{"compound": "B2 OsAl", "method": "DFT-r2SCAN", "remark": "not checked against measurements", "squared Drude plasma energy [eV²]": 74.0}
{"compound": "wurtzite ZnO", "system": "Va_{Zn}, charge 0, spin 1, about Cs symmetry, nucleus: Zn with 4 O at 1.93 to 2.01 Å, 2.01 Å from the atom with the most spin, mean of 2 alike", "method": "DFT-HSE06", "remark": "the isotropic part lacks core polarization", "isotropic ⁶⁷Zn hyperfine coupling a [MHz]": -9.06, "axial ⁶⁷Zn hyperfine coupling b (A∥ = a + 2b) [MHz]": 1.09}
{"compound": "adsorbed Ir monomer on compressively strained Cu(110) (3%, biaxial)", "method": "r2SCAN+rVV10", "remark": "this method missed its lab check on metal adatoms; one such structure, met by chance", "adsorption energy from the free atom, once it has entered or rearranged the surface [eV]": -6.208}
{"compound": "Ti-doped polar orthorhombic ZrO₂ (Pca2₁) with Ti on 6.25% of cation sites", "system": "(111) film with εxx = εyy = 0% in the film plane, one quasirandom Zr₃₀Ti₂O₆₄ supercell, monodomain, index 1 for the long axis, index 3 for the polarization direction relative to fluorite", "method": "r2SCAN+rVV10", "remark": "not checked against measurements", "piezoelectric constant d33,f of a clamped film (along its normal) [pm/V]": -2.29}
{"compound": "Pd2 Si1 (101̄1) surface", "space_group": "P6̄2m, hexagonal", "system": "outer planes as cut: Pd/Pd/Pd/Pd at depths of 0.0/0.5/0.8/1.1 Å", "method": "optB88-vdW//rev-vdW-DF2", "remark": "not checked against measurements", "work function [eV]": 4.8, "experiment": "Pd2 Si1 (P-62m): work function = 5.1 eV"}
{"compound": "a-Al₂O₃ with an OH site density of 7.2 sites/nm²", "system": "trimethylgallium adsorbed on a full inhibitor layer of (dimethylamino)trimethylsilane (bound by SiMe3(NMe2) + H* → SiC3H9* + C2H7N; 2.7 per nm²), simulation cell cross-section 1.11 nm²", "method": "transition-state theory on rev-vdW-DF2//r2SCAN+rVV10", "remark": "not checked against measurements; one patch of a glass that a learned potential made; the slab has a lower form; with estimated vibrations", "Arrhenius activation energy of molecular desorption (250 °C) [eV]": 0.43, "log10 of the rate constant of molecular desorption in s⁻¹ (150 °C)": 11.0, "log10 of the rate constant of molecular desorption in s⁻¹ (250 °C)": 12.0, "log10 of the rate constant of molecular desorption in s⁻¹ (350 °C)": 12.6}
{"compound": "4H-SiC", "space_group": "P63mc", "system": "P on Si's site next to interstitial O, 4H polytype, charge +1, on the Si site with 4 C at 1.88 to 1.89 Å and the C site with 4 Si at 1.88 to 1.90 Å, atom: C with 1 O at 1.40 Å, 1 P at 1.78 Å and 2 Si at 1.87 to 1.91 Å, 1.4 Å from the defect", "method": "PBEsol ΔSCF on r2SCAN geometries", "remark": "such values missed their lab check", "core-level C 1s binding-energy shift (relative to the same site in the perfect crystal) [eV]": 2.11, "core-level C 1s binding-energy shift (relative to the mean over C's sites in the perfect crystal) [eV]": 2.08}
{"compound": "bare tungsten(110)", "system": "MoCl5 adsorbed on a full inhibitor layer of bis(dimethylamino)dimethylsilane (bound by SiMe2(NMe2)2 → SiC4H12N* + C2H6N*; 1.3 per nm²), simulation cell cross-section 1.48 nm²", "method": "transition-state theory on optB88-vdW//r2SCAN+rVV10", "remark": "not checked against measurements; the adsorbed precursor is ionized, so this holds only at about one per cell; with estimated vibrations", "Arrhenius activation energy of molecular desorption (400 °C) [eV]": 1.70, "log10 of the rate constant of molecular desorption in s⁻¹ (250 °C)": 0.4, "log10 of the rate constant of molecular desorption in s⁻¹ (400 °C)": 4.1, "log10 of the rate constant of molecular desorption in s⁻¹ (550 °C)": 6.4}
{"compound": "TiB2", "space_group": "P6/mmm", "system": "Si migration by the interstitial mechanism", "method": "optB86b-vdW on r2SCAN geometries", "remark": "not checked against measurements", "migration barrier (within the (001) plane) [eV]": 3.03, "upper bound on the migration barrier (in all three dimensions) [eV]": 3.31, "energy of the true interstitial above the lowest form, where it takes a host atom's site [eV]": 2.42, "migration barrier as a true interstitial, never resting on a host atom's site [eV]": 0.61}
{"compound": "amorphous Al₃O₃N network", "system": "reaction Al-N + H2O → Al-OH + H-N of one molecule with one Al-N bond, attack at Al bearing 2 O and 2 N, at one 1.87 Å bond selected for a low-energy TS, leaving N attached to 4 Al with its other bonds at 82°, 110° and 156° to this one", "method": "rev-vdW-DF2 on r2SCAN+rVV10 geometries", "remark": "barely checked against measurements; a learned potential made the glass; other bonds change too; probably about 0.2 eV too low, to judge by coupled cluster on molecules; the search is unsure in glasses with a metal", "activation barrier (from the molecule's lowest state beside the bond) [eV]": 0.48}
{"compound": "Al(CH₃)₂Cl···SiCl₂ reactant complex on the gas-phase insertion pathway to Al(SiCl₃)(CH₃)₂", "system": "total electron spin 0", "method": "ωB97X-D3(BJ)", "entropy at 298 K and 1 bar relative to the separated reactants [J/(mol K)]": -176.7, "Al-Cl distance (additional bond between the two reactants) [Å]": 2.31, "Al-Cl Mayer bond order (additional bond between the two reactants)": 0.60, "total Hirshfeld charge on the first reactant's atoms [e]": 0.01}
{"compound": "hexagonal GaN", "system": "nearest-neighbor B_{Ga}–Va_{Ga} pair, spin state with total moment 3 μB for defect charge 0 and 2 μB for defect charge -1, metastable form of the defect at charge -1", "method": "DFT-HSE06", "remark": "the spin is unsure; such values missed their lab check", "emission width at 0 K (electron capture at charge 0) [eV]": 0.30, "emission width at 0 K (hole capture at charge -1) [eV]": 0.34}
{"compound": "gaseous CH3C(O)CHCO", "method": "ωB97M-V//ωB97X-D3(BJ)", "remark": "not checked against measurements", "adiabatic ionization energy [eV]": 9.48}
{"compound": "a-HfO₂ with an OH site density of 6.7 sites/nm²", "system": "reaction O-H* + MoOF4 → O-MoOF3* + HF, simulation cell cross-section 1.19 nm²", "method": "rev-vdW-DF2//r2SCAN+rVV10", "remark": "r2SCAN+rVV10 missed its lab check on barriers; includes a rearrangement of the surface; one patch of a glass that a learned potential made; the adsorbed molecule has a nearly broken bond; the products lie above the transition state; the saddle covers only part of the step", "activation barrier (from the adsorbed state) [eV]": 0.85}
{"compound": "an extra Zn atom in amorphous sp²-bonded BN", "system": "Fermi level at mid-gap", "method": "HSE06 on r2SCAN geometries", "remark": "not checked against measurements; the glass is a bond-switching model; no lower charge was tried", "most stable charge state [e]": 0.00}
{"compound": "gas-phase release of a singly charged oxygen cation from ZrOBr⁺ to form ZrBr", "method": "ωB97M-V//ωB97X-D3(BJ)", "remark": "not checked against measurements; a ground state's spin is unsure", "dissociation energy at 0 K [eV]": 14.47}
{"compound": "bare Ge(100) in the p(2×2) buckled-dimer reconstruction", "system": "C atom (bonded to H, N and C; one of 2 alike) of intact adsorbed pyridine, θ = 0.78 nm⁻²", "method": "r2SCAN on r2SCAN+rVV10 geometries", "Bader charge of C (ground state) [e]": 0.40}
{"compound": "bare (110) face of RuAl", "system": "Si atom (bonded to 4 I, and to Al of the surface) of intact adsorbed SiI4, θ = 1.00 nm⁻²", "method": "PBEsol ΔSCF on r2SCAN+rVV10 geometries", "remark": "its lab check passed, but had no case like this; at best metastable, as a reacted form is lower", "core-level Si 2p3/2 binding energy (from the Fermi level, calibrated to one measured line) [eV]": 100.50}
{"compound": "HF + In(OH)₂(PH₂)(H₂O) reaction yielding PH₃ + InF(OH)₂(H₂O) in water", "system": "undissociated solutes at 1 mol L⁻¹ in pure water, no explicit solvent molecules", "method": "DLPNO-CCSD(T)/CBS//B3LYP-D4 plus ωB97M-V/SMD solvation", "remark": "checked against only a few measurements; the continuum hydrates HF too weakly", "Gibbs energy of reaction at 25 °C [kJ/mol]": -17.1}
{"compound": "O interstitial in an amorphous Ta₂O₅ stack between TiN(001) electrodes with 5.2 nm⁻² excess O", "system": "interface 1, 1.8 Å from the electrode's surface plane, 8.6×10¹³ /cm²", "method": "DFT-PBEsol", "remark": "one site in one model; includes a wider rearrangement of the stack; only its sign was checked against measurements", "shift of the electron barrier (positive if the effective work function rises) [eV]": 0.11}
{"compound": "aqueous cleavage of the Si-N bond of Si(OH)3-N(SiH3)2 (a cluster model of silicon nitride) by water (helped by NH4⁺)", "system": "extra explicit waters: 3, etchant: 1 M, mechanism: associative", "method": "B3LYP-D4/C-PCM", "remark": "this method missed its lab check; ωB97M-V's Si-N barriers are far below those from measured etch rates", "Gibbs energy rise at 25 °C (between the two points that set ωB97M-V's barrier) [kJ/mol]": 104.2}
{"compound": "Si-O cleavage by aqueous HF/HCl in a Si(OSiH₃)₃-OH cluster representing SiO₂", "system": "3 more waters included explicitly, 1 mol dm⁻³ etchant with its components already associated, proceeds associatively", "method": "ωB97M-V/SMD//B3LYP-D4", "remark": "this method missed its lab check; the change with temperature is unreliable", "Gibbs energy barrier at 80 °C (largest rise from the reactants or any minimum reached first) [kJ/mol]": 75.5, "log10 of the Eyring rate per bond in s⁻¹ (80 °C, 1 mol/L of preassociated etchant)": 1.7}
{"compound": "amorphous In-Zn oxide (In:Zn = 5:1)", "system": "In atom (bonded to 5 O; 3.30 Å from the defect) at an O vacancy holding two H (charge +2; as one H on metal and a hydroxyl; the missing O was bonded to 3 In; nearest metals In at 2.1 Å, In at 2.1 Å, In at 2.3 Å, In at 3.4 Å and In at 3.6 Å)", "method": "LAK on r2SCAN geometries", "remark": "such values missed their lab check, which had only other elements; a learned potential made the glass; includes a lasting rearrangement of the glass", "quadrupole coupling C_Q of ¹¹⁵In [MHz]": 355}
{"compound": "amorphous InGaZnO_x (In/Ga/Zn molar ratio 2/1/2)", "system": "Ga atom (with a share of the trapped electrons; neighbours O at 1.86, 1.91 and 1.91 Å; nearest metal Ga at 2.57 Å; 1.65 Å from the defect) at an O vacancy (charge 0; the missing O was bonded to 2 Ga and 1 Zn; nearest metals Ga at 1.4 Å, Ga at 1.7 Å, Zn at 2.0 Å, Zn at 3.0 Å and In at 3.2 Å)", "method": "LAK on r2SCAN geometries", "remark": "such values missed their lab check; a learned potential made the glass", "quadrupole coupling C_Q of ⁷¹Ga [MHz]": 14.0, "field-gradient asymmetry η": 0.71}
{"compound": "W segregant at the coincidence interface between Rh(111) and β-Si₃N₄(0001)", "system": "1 solute per 1.56 nm², 25:3 surface unit cell match, twist angle 30°, Si₃N₄ strain 2% and 2%", "method": "DFT-r2SCAN", "remark": "this method missed its lab check; an idealized interface, with no sites tried inside the Si3N4; the host has moments that may be an artifact; may not be fully relaxed; includes a transfer of charge that parted faces wouldn't have", "Rice-Wang change in the work of separation per solute atom (negative if embrittling) (solute on the Si3N4 fracture surface) [eV]": 3.61, "change in the work of separation per area (solute on the Si3N4 fracture surface) [J/m²]": 0.37}
{"compound": "CoF* → Co* + F* on Co(0001)", "method": "harmonic transition-state theory on RPBE//rev-vdW-DF2", "log10 of the forward rate constant in s⁻¹ (200 °C)": 2.6, "log10 of the forward rate constant in s⁻¹ (300 °C)": 4.3, "log10 of the forward rate constant in s⁻¹ (400 °C)": 5.5, "log10 of the backward rate constant in s⁻¹ (300 °C, per site at unit coverages)": 10.1}
{"compound": "gas-phase ion-pair formation e⁻ + Me2C=CH2 → CH3C(CH)CH3⁺ (rearranged) + H⁻ + e⁻", "system": "parent molecule: isobutene", "method": "PBE0-D3(BJ)//ωB97X-D3(BJ)", "remark": "not checked against measurements", "thermochemical threshold energy at 0 K [eV]": 11.11}
{"compound": "gas-phase dissociation n-C4F9⁻ → 1-C4F8⁻ + F", "system": "parent molecule: nonafluorobutyl radical", "method": "ωB97M-V//ωB97X-D3(BJ)", "remark": "not checked against measurements", "dissociation energy at 0 K [eV]": 4.19}
{"compound": "the gas-phase dissociative electron attachment e⁻ + GaCl(OiPr) → GaCl⁻ + OiPr", "method": "CCSD(T)//ωB97X-D3(BJ)", "remark": "not checked against measurements", "thermochemical threshold energy at 0 K [eV]": 1.43}
{"compound": "molybdenite (MoS₂)", "space_group": "P6₃/mmc, hexagonal", "system": "Taᵢ, at the chemical-potential limit giving the lowest formation energy, Δμ(Ta) = -0.97 eV (elemental reference)", "method": "r2SCAN+rVV10 with HSE06 band edges", "remark": "a lower state may be missing; the defect may not keep this charge in a larger cell; an unsure finite-size correction; not checked against measurements", "formation energy with Fermi level at valence band top (charge +4) [eV]": 3.01}
{"compound": "process ScI₂(OH)(g) + e⁻ → ScI(OH)(g) + I⁺(g) + 2e⁻", "method": "CCSD(T)//ωB97X-D3(BJ)", "remark": "not checked against measurements; includes a large, rough spin-orbit shift", "thermochemical threshold energy at 0 K [eV]": 14.06}
{"compound": "alpha-GeSe", "space_group": "Pnma", "system": "S on Se's site", "method": "DD-RSH-CAM", "only stable charge [e]": 0.00}